DFT results

scalar-relativistic r2SCAN gives a neutral Nb atom interacting with a neutral Hg atom in vacuum (interaction energy as a fraction of the bare internuclear repulsion, lowest state identified) (remark: not checked against measurements) a screening function φ(2.4 Å) of 1.03e-05, a screening function φ(2.6 Å) of -1.56e-05 and a screening function φ(2.8 Å) of -2.54e-05.